crystal	symmetry	case	functional	result
Li3Y4MgSn4Bi4	Amm2	-	r2SCAN+rVV10	volume 25.9 A^3/atom
ordered CdAs0.5P0.5	P21/c	-	r2SCAN+rVV10	volume 22.4 A^3/atom
scandium aluminate	R-3	-	HSE06	E_form -3.37 eV atom⁻¹
RbSbSiO5	Pna21	-	r2SCAN	bulk modulus B 101 GPa
Ag6Cd3Sb4Se9S3	R3	-	r2SCAN	lattice thermal conductivity κ_a at 300 K from r2SCAN BTE calculations 0.37 W/m-K; b-axis κ_l at T = 300 K obtained by solving the BTE with the r²SCAN functional 0.37 W/m-K; phonon thermal conductivity along the c axis at 300 K from r2SCAN Boltzmann transport calculations 0.36 W/m-K; phonon mean free path at which the normalized cumulative κ_L reaches 0.5 (BTE with r2SCAN, T = 300 K) 23.9 nm; κ_L (avg., isotopically pure, 300 K, r2SCAN-BTE) 0.37 W/m-K; 4-phonon to total scattering rate ratio for heat-carrying modes (phonon BTE, r2SCAN, 300 K) 29.6 %
arsenic(III) sulfide	R-3m	temperature: 600, bands: hse06, doping: 21	r2SCAN's bands fitted to HSE06's (with spin-orbit coupling)	band gap (+) or band overlap (−) of the band structure used, in HSE06 with SOC 1.22 eV
lithium metaborate	P21	-	HSE06, on the structure from r2SCAN, of the electrons alone, at long wavelengths	birefringence Δn calculated with HSE06 0.140; index of refraction calculated with HSE06 1.558
Ti2VMo2	I4/mmm	-	r2SCAN	volume 15.6 A^3/atom